crystal & symmetry & case & functional & V/N [Å3/atom] \\
\hline
YScAl2O6 & P-3m1 & +1% biaxial strain in the (10-10) plane & PET-OMat-S (machine-learned potential) & 11 \\